Calculated properties

clean Co(0001), surface Co atom (bonded to H and 9 Co, and to B of the adsorbate; 0.1 Å above the adsorbate-free surface's top heavy atom; one of 2 alike) beside the adsorbed product of the step B2H6 → H* + B2H5* (B2H6 dissociates at its B-H bond), coverage 1.19 per nm² by RPBE ΔSCF on r²SCAN+rVV10 geometries (remark: its lab check passed, but had no case like this; its calibration, in a metal, may not carry over; the product may have lower forms; about the mean of a spin-split line) -> EB(Co 2p3/2) (EF = 0, calibrated to one experimental line) 778.20 eV